Calculated properties

Q: What does PBEsol give for Pb$_6$S$_3$Se$_2$Te (space group C2/m)?
A: The formation energy per atom is -0.5 eV atom⁻¹.

Task: estimate the PBEsol result for the ordered ZnS$_{0.75}$Te$_{0.25}$(11-20) surface (space group P3m1) (5.9 Å thick film).
Answer: E$_{surf}$ 0.4 J m⁻²

Task: estimate the r2SCAN result for the ordered AlP$_{0.25}$As$_{0.75}$(010) surface (space group Cm) (9.9 Å thick film).
Answer: ionisation energy 5.8 eV

Q: What does PBE give for the (100) surface of HfO2 (space group Pca21) (10.4 Å film)?
A: The ionisation energy is 7.1 eV.

Task: estimate the r2SCAN result for neutral niobium on the tantalum site (NbTa) (site 2 of 2) in AsNb$_4$P$_5$Ta$_2$ (space group Cm) (36-atom supercell, elemental reference states) (remark: doubtful: it includes the strain energy of another functional's geometry).
Answer: defect formation energy -0.1 eV

Task: estimate the PBE+D3(BJ) result for a neutral Mo interstitial in 2H-MoSe2 (space group P63/mmc) (24-atom cell, Se-rich).
Answer: defect formation energy 4.9 eV

Task: estimate the PBEsol result for Ge$_2$PdPt (space group Pmn2$_1$).
Answer: unit-cell edge length a 3.652 angstrom, lattice parameter b 5.715 angstrom and c lattice constant 6.135 angstrom

Q: What does PBE give for a manganese-for-lithium substitution (MnLi) in B1 lithium bromide (3.7% Mn doping)?
A: The unit-cell edge length a is 5.522 angstrom, the avg. dopant–NN distance (6 neighbors) is 2.761 angstrom and the per-atom volume change ΔV/V$_0$ is 0.528 %.

Q: What does GFN1-xTB (tight binding) give for CGe$_4$Si$_{14}$Sn (space group P1)?
A: The directionally averaged hole effective mass (harmonic mean) is 0.334 m_e and the formation energy referenced to the P1 phases of Ge$_2$CSi$_7$ and SnGe$_2$Si$_7$ is -6.209 meV/atom.

Q: What does PBEsol give for the nickel antimony sulfide(001) surface (space group P2$_1$3) (5.9 Å thick film)?
A: The mean density of states in a window of roughly ±0.2 eV centred on E$_F$ is 0.616 states/eV per atom.

Task: estimate the PBEsol result for Cr$_2$Ta (space group P6$_3$/mmc).
Answer: mean density of states in a window of roughly ±0.4 eV centred on E$_F$ 0.948 states/eV per atom

Q: What does LDA give for the Mo$_2$W(010) surface (space group Fmmm) (4.4 Å thick film)?
A: The mean density of states in a window of roughly ±0.2 eV centred on E$_F$ is 1.056 states/eV per atom.

Q: What does HSEsol give for a neutral missing scandium atom (VSc) (site 3 of 3) in ordered YSc$_{1.5}$In$_{0.5}$N$_3$ (space group Pm) (cell size N$_{atoms}$ = 36) (remark: doubtful: the moment doesn't fit the electron count, so bands are partly filled on this k-mesh)?
A: The computed largest eigenvalue gap in the neighborhood of the Fermi level is 1.976 eV, the computed E$_{LUMO}$ − E$_{HOMO}$ is 0.000 eV, the net μ$_{spin}$ per cell is 2.75 μB and the largest atomic spin magnetic moment is 0.581 μB.

Task: estimate the PBE+D3(BJ) result for a sheet of SnGeSe4 (space group C2/m) (1 layer).
Answer: ⟨d$_{NN}$⟩ 2.612 angstrom, vertical distance between the top and bottom atoms 3.256 angstrom, unit-cell edge length a 3.708 angstrom and lattice parameter b 12.83 angstrom

Q: What does LDA give for a neutral missing calcium atom (VCa) (next to 4 C, 6 Ca and 10 Si) in CCa$_2$Si$_3$ (space group R32) (24-atom supercell, elemental reference states) (remark: doubtful: it includes the strain energy of another functional's geometry)?
A: The defect formation energy is 1.9 eV.

Task: estimate the SevenNet-l3i5 (machine-learned potential) result for ordered MgS$_{0.5}$Te$_{0.5}$ (space group Cm).
Answer: V/N 28 Å³/atom